Calculated properties

| formula | space group | system | functional | remark | result |
|---|---|---|---|---|---|
| cadmium iodide | P-3m1 | sheet, 1L nanosheet | r2SCAN+D3(BJ) | - | directional harmonic mean hole mass ⟨1/m_h*⟩⁻¹ 0.941 m_e |
| Cs₂AgAs | Cmcm | - | GGA-PBEsol | - | directional harmonic mean hole mass ⟨1/m_h*⟩⁻¹ 0.978 m_e; VRH shear modulus G 7.06 GPa; isotropic Young's modulus in the Voigt–Reuss–Hill (VRH) scheme 18.76 GPa; Poisson's ratio (Hill) 0.330; longitudinal acoustic velocity (polycrystalline average) 2.290 km s⁻¹; speed of sound (shear waves, polycrystal) 1.155 km s⁻¹ |
| CsRbSn₄Br₁₀ | I422 | - | GGA-PBEsol | - | directional harmonic mean hole mass ⟨1/m_h*⟩⁻¹ 1.483 m_e; enthalpy of mixing ΔH_mix from the I4/mcm end members RbSn₂Br₅ and CsSn₂Br₅ 0.620 meV per atom |
| Li₂HgSnS₃Te | Cm | - | SG4 | - | directional harmonic mean hole mass ⟨1/m_h*⟩⁻¹ 0.755 m_e |
| Na₂CdBr₃Cl | Amm2 | - | GGA-PBEsol | doubtful | directional harmonic mean hole mass ⟨1/m_h*⟩⁻¹ 1.507 m_e |
| Cs₂KMoBrCl₅ | I4mm | - | revTPSS | doubtful | directional harmonic mean hole mass ⟨1/m_h*⟩⁻¹ 3.480 m_e |
| double perovskite La₂NiTiO₆ | - | - | GGA-PBEsol | doubtful | directional harmonic mean hole mass ⟨1/m_h*⟩⁻¹ 0.946 m_e |
| InGaSe2 | C2/m | sheet, 1 layer | PBEsol+D3 | doubtful | directional harmonic mean hole mass ⟨1/m_h*⟩⁻¹ 3.768 m_e |